First-principles data

Na2Bi2HfTi2O10 [P21/c] was studied in r2SCAN+rVV10, where its volume equals 12.7 Å³/atom.
Within r²SCAN, Au2As3 [C2/m] is found to have a volume of 22.5 Å³/atom.
Within r²SCAN, Mg5RhPd5Pb [Pmmm] is found to have a volume of 16.2 Å³/atom.
Fe2TcTl [Cmcm] was studied in r²SCAN, where its volume equals 16.5 Å³/atom.
Within r2SCAN+U, WTeO6 [R-3] is found to have a volume of 12.1 Å³/atom.
Within r²SCAN, CmBN2 [R-3c] is found to have a volume of 11.9 Å³/atom.
Pr3Sm2Ge3 [P63/mcm] was studied in PBEsol, where its volume equals 27.1 Å³/atom.
In4Ga2O9 [C2/m] was studied in HSE06, where its volume equals 12.9 Å³/atom.
Cs2MgSiS4 [C2/c] was studied in HSE06, where its volume equals 29.7 Å³/atom.
Within r²SCAN, NaTl3Ag2Mg2Hg2S10 [C222] is found to have a volume of 25.5 Å³/atom.
TlAgMgCdSe4 [I-4] was studied in r²SCAN, where its volume equals 28.4 Å³/atom.
AgCuSb2Se4 [P21/m] was studied in r2SCAN+D4, where its volume equals 25.1 Å³/atom.
MgSnS2 [Pnma] was studied in r²SCAN, where its volume equals 24.4 Å³/atom.
Within r²SCAN, Mn3CoAs3 [Pnma] is found to have a volume of 15.9 Å³/atom.
Mg2Ir [I4/mmm] was studied in revTPSS, where its volume equals 16.4 Å³/atom.
LaScGe [P4/nmm] was studied in r²SCAN, where its volume equals 26.0 Å³/atom.
Li2SrBr4 [C2/m] was studied in r²SCAN, where its volume equals 29.1 Å³/atom.
KYNb2Cl12 [P4/mcc] was studied in r2SCAN+rVV10, where its volume equals 25.9 Å³/atom.
lanthanum oxynitrate [Amm2] was studied in r²SCAN, where its volume equals 13.2 Å³/atom.
AgAl27Sn14Te14 [P1] was studied in HSEsol, where its volume equals 29.2 Å³/atom.
Within r²SCAN, HfPt5Zn [P4/mmm] is found to have a volume of 16.2 Å³/atom.
Within r²SCAN, AgNi2SnTe2 [P63/mmc] is found to have a volume of 20.2 Å³/atom.
BiGaO3 [P4mm] was studied in r2SCAN+D4, where its volume equals 12.7 Å³/atom.
Within r²SCAN, LiGeSiN3 [Cc] is found to have a volume of 10.4 Å³/atom.